Compound, Symmetry, System, Theory, Closest separation of the Cl atom pair [Å]
Se8Cl, P1, middle pair, PBE, 4.587